Calculated properties

* O-In-Ga-Zn glass (14.3 at.% In, 14.3 at.% Ga and 14.3 at.% Zn, balance O), Os_In center, arithmetic mean over sites: r²SCAN (remark: the same calculation in HSE06 failed its lab check; a learned potential made the glass; only 3 of 6 sites gave a value) acceptor ionization energy (0/-) 2.70 eV